Task: estimate the r2SCAN on HSE06 geometries result for Cd on Si's site in diamond cubic Si (Fd-3m) (charge -1, spin 1/2, about Cs symmetry, nucleus: Si with 3 Si at 2.32 to 2.35 Å and 1 Cd at 2.49 Å, 4.07 Å from the atom with the most spin, mean of 2 alike) (remark: sensitive to the k-mesh).
Answer: net spin within the atom's Voronoi cell 0.042 electrons